At the r2SCAN meta-GGA level, TiMn3 (Cm) shows a net spin moment of 0.00 μ_B/atom.
At the r2SCAN meta-GGA level, TaMnCo4 (F-43m) shows a net spin moment of 1.55 μ_B/atom.
According to r²SCAN+U, Tl4Cu3F10 (I4/mmm) has a net spin moment of 0.00 μ_B/atom.
At the r2SCAN meta-GGA level, Mn2Co5SiB2 (P4/mbm) shows a net spin moment of 0.97 μ_B/atom.